Calculated properties

formula	symmetry	case	method	remark	result
Cu5Ag4	I4/mmm	-	r2SCAN meta-GGA	-	volume 14.1 Å^3/atom
Rh3Cu	I4/mmm	-	anisotropic Eliashberg theory in r²SCAN	-	anisotropic Eliashberg Tc with the r2SCAN functional (incl. SOC correction, if any) 0.2 K
Ba2PrInTe5	Cmc21	-	HSE06 hybrid DFT	without spin-orbit coupling	valence-band DOS effective mass md* from HSE06 0.92 m_e; n-type DOS effective mass md* at the HSE06 level 0.28 m_e; HSE06 hole complexity factor 1.4; smallest principal hole effective mass (HSE06) 0.34 m_e; HSE06-calculated hole mass mh along the highest-mass direction 1.97 m_e; smallest HSE06 direct gap between the top two valence bands near the band edge 0.05 eV
Hg2WO4	C2/c	temperature: 900, carriers: holes, doping: 19	r²SCAN+U	-	AMSET hole mobility along the second-best axis at 900 K 1 cm²/Vs; polar optical phonon (POP) fraction of intrinsic hole scattering at 900 K 91 %; hole POP scattering rate at 900 K (undoped crystal) 773.9 per ps; AMSET-calculated mobility at 900 K for a hole concentration of 10¹⁹ cm⁻³ 2 cm²/Vs; AMSET-predicted p-type electrical conductivity at a carrier density of 10¹⁹ cm⁻³ and T = 900 K 3 S/cm; p-type PF_max (AMSET, best axis, 900 K) 5.7 μW/(cm K²)